Q: What does r²SCAN+rVV10 give for the etch step (*Si)2(*SiH)Si• + Br2(g) → (*Si)2(*SiH)SiBr + Br(g) (the dangling bond taking Br from Br2) on Si(100)(2×1) with two H atoms per dimer (one on each Si) (1.18 nm² cell) (remark: not checked against measurements)?
A: The desorption energy of the gaseous product is 0.57 eV.

Task: estimate the HSE06-D3(BJ)//r²SCAN+rVV10 with a ωB97M-V cluster correction result for the reaction N-SiH2I* + NH2 → N-SiH2(NH2)* + I (ligand's substitution by a radical; following N-H* + SiH2I2 → N-SiH2I* + HI; the grafted Si is bonded to one NH of the surface) on β-Si3N4(0001) terminated with 6.0 NH2 and 6.0 NH groups per nm² (1.50 nm² cell) (remark: not checked against measurements; its electronic state is in doubt; the products apart lie too high, without the free I atom's spin-orbit coupling).
Answer: desorption energy of the gaseous product 0.34 eV

Q: What does r²SCAN+rVV10 give for the etch step *Al + *NH2 + HCl(g) → *Al-Cl + NH3(g) (HCl turning NH2 into NH3; once the site has reacted with 1 HCl) on F/H-terminated AlN(10-10) (one F per surface Al, one H per surface N) (0.93 nm² cell) (remark: not checked against measurements; includes a rearrangement after desorption; includes the relief of any strain from the step before)?
A: The desorption energy of the gaseous product is -0.08 eV.

Task: estimate the rev-vdW-DF2//r²SCAN+rVV10 result for the etch step *OH + *OH → *O + H2O(g) (H2O forming from OH and a neighbouring OH; once the site has reacted with 2 HBr) on clean RuO2(110) slab (1.18 nm² cell) (remark: not checked against measurements; a better way to the gas may need less; its electronic state is in doubt; r2SCAN+rVV10's magnetism here may be an artefact).
Answer: desorption energy of the gaseous product 1.82 eV